DFT results

| Formula | Space group | Case | Theory | Remark | Result | expt. |
|---|---|---|---|---|---|---|
| KMnC3N3 | Fm-3m | - | DFT (LDA) | - | N(E) within ~0.4 eV of EF 0.244 states/eV per atom; near-EF spin polarization -81.67 %; maximum atom-resolved spin moment 1.349 Bohr magnetons | - |
| InAlPSb | P2221 | - | PET-MAD-S 1.6 (machine-learned potential) | - | bulk modulus K 58 GPa | - |
| Co1 Zn1 | #59 | in the PdZn lattice | PBEsol+DMFT | - | maximum dynamically screened moment of a d shell in the paramagnetic state 1.190 Bohr magnetons; maximum instantaneous local moment of a d shell 1.687 Bohr magnetons; quasiparticle mass enhancement factor m*/mb 4.464 | - |
| TaMoCo3Ni3 | Amm2 | - | PBEsol+SOC | - | theoretical band-gap energy 0.00 eV | - |
| CaGa2AsPO7 | R3 | - | DFT (r2SCAN) | - | average volume per atom 15.0 Å³/atom | - |
| B2 Cu1 Ge1 O6 | #148 | - | hybrid DFT (HSE06) | - | magnetic moment per atom 0.10 μ_B/atom | - |
| As1 Mn1 O1 Sc1 | #129 | +−+− spin arrangement | DFT (PBEsol) | - | magnetic moment per atom 0.00 μ_B/atom | - |
| ordered Ti1.5Zr0.5BiP | #187 | - | MACE-MPA-0 (machine-learned potential) | - | average volume per atom 19.6 Å³/atom | - |
| Cs2 F6 Mn1 | #164 | -1% biaxial strain parallel to (0001) | DFT (LDA) | doubtful | electron band mass 6.93 m_e | - |
| Pt3Zn4 | R-3m | - | r²SCAN+rVV10 | - | N(E) within ~0.2 eV of EF 0.335 states/eV per atom | - |
| Lu2 Pd6 Sc3 Y1 | #71 | - | PET-OMat-S (machine-learned potential) | - | average volume per atom 19.5 Å³/atom | - |
| Pd3 Si4 Y2 Zn1 | #115 | +2% biaxial strain parallel to (001) | r²SCAN+D3(BJ) | - | N(E) within ~0.2 eV of EF 0.276 states/eV per atom; elastic strain energy 4.996 meV/atom; mean biaxial stress (tension positive) 2.629 GPa | - |
| Fe1 Ru1 S6 Sr2 | #12 | - | DFT (PBEsol) | - | N(E) within ~0.2 eV of EF 0.885 states/eV per atom; near-EF spin polarization -19.88 %; maximum atom-resolved spin moment 2.429 Bohr magnetons | - |
| Rb2Ag2SnSe4 | C222 | - | PET-MAD-S 1.6 (machine-learned potential) | - | GH 5.95 GPa; Hill-averaged Young's modulus 15.94 GPa; VRH Poisson's ratio 0.341; aggregate compressional wave velocity VP 2.258 km/s; transverse sound velocity vt of the polycrystalline aggregate 1.110 km/s; elastic Debye temperature θD 117.6 K | - |
| O4 Pb2 Sn1 | #139 | in the Ba2SnO4 lattice | hybrid DFT (HSE06) | - | theoretical band-gap energy 3.10 eV | - |
| Co1 Ga1 Ru1 Ta1 | #216 | - | DFT (r2SCAN) | - | magnetic moment per atom 0.25 μ_B/atom | - |
| Mo1 Si4 Ti3 | #47 | -3% biaxial strain parallel to (001) | DFT (PBEsol) | - | N(E) within ~0.2 eV of EF 0.579 states/eV per atom; elastic strain energy 13.50 meV/atom; mean biaxial stress (tension positive) -5.368 GPa | - |
| Cu2 In4 Lu1 Y1 | #38 | - | DFT (r2SCAN) | - | mass per unit volume 8.407 g/cm3; average nearest-neighbor distance 2.772 angstrom; a 7.219 angstrom; b lattice parameter 4.372 angstrom; unit-cell edge length c 10.64 angstrom; ⟨d⟩ from the Cu site to its 9 NNs 2.858 angstrom | - |
| α-PbO2-type SnO2 | #60 | under uniaxial strain of -1.2% in the [001] direction | HSEsol | - | strong-absorption edge at α = 10 × 10⁴ cm⁻¹ 4.981 eV; reflectance R at λ = 589 nm 10.30 %; n(589 nm) 1.945; Im(ñ) at 589 nm 0.000; n(193 nm) 2.162; Im(ñ) at 193 nm 0.358 | unstrained SnO2 (tetragonal, P42/mnm): refractive index = 1.996 (at 589 nm) |
| Cr2 Nb1 O8 V1 | #47 | - | BLYP | - | magnetic moment per atom 0.50 μ_B/atom | - |
| Lu1 N1 O1 V1 | #123 | +4.5% biaxial strain parallel to (001) | hybrid DFT (HSE06) | - | magnetic moment per atom 0.00 μ_B/atom | - |
| Ag5 In4 Ni1 | #12 | -1.2% biaxial strain parallel to (001) | DFT (r2SCAN) | - | a 17.74 angstrom; b lattice parameter 4.100 angstrom; unit-cell edge length c 5.641 angstrom; mass per unit volume 8.660 g/cm3; average nearest-neighbor distance 2.685 angstrom; shortest bond length from Ni to its first coordination sphere 2.575 angstrom | - |
| Cd2 H6 Sr1 | #12 | - | PBEsol+D3(BJ) | doubtful: it includes the strain energy of another functional's geometry | heat of formation 0.03 eV/atom | - |
| TiMnTe4 | P-3m1 | -1.5% biaxial strain in the (0001) plane | hybrid DFT (HSE06) | - | magnetic moment per atom 0.54 μ_B/atom | - |
| Ge1 Re3 | #223 | - | MACE-MPA-0 (machine-learned potential) | - | average volume per atom 14.7 Å³/atom | - |
| Lu2AlNbO7 | Cm | - | DFT (PBEsol) | - | lowest optical phonon frequency at Γ (imaginary shown as negative) 90.21 cm^-1 | - |
| ordered Hg0.6Zn0.4S0.2Te0.8 | #160 | - | Stillinger-Weber (force field) | without LO-TO splitting | highest Γ-point phonon frequency 374 cm^-1 | - |
| Ba2 Mn1 S6 U1 | #225 | - | r²SCAN+SOC | - | maximum atom-resolved spin moment 3.985 Bohr magnetons; maximum on-site orbital magnetic moment (absolute value) 0.445 Bohr magnetons | - |
| Bi3 O7 Sn1 | #20 | - | OFR2 | doubtful: the average over energy may be far from the value at the Fermi level itself, and can even change the other way | N(E) within ~0.4 eV of EF 0.296 states/eV per atom | - |
| Ag1 Cu1 Ir8 | #83 | - | hybrid DFT (HSE06) | - | theoretical band-gap energy 0.00 eV | - |
| Ag2 Au1 Co1 In2 | #115 | in the CoPd2AuIn2 lattice | DFT (r2SCAN) | - | average nearest-neighbor distance 2.751 angstrom; ⟨d⟩ from the Ag site to its 9 NNs 2.852 angstrom | - |
| Ca2 O6 Ta1 Zr1 | #146 | - | DFT (r2SCAN) | - | average volume per atom 12.8 Å³/atom | - |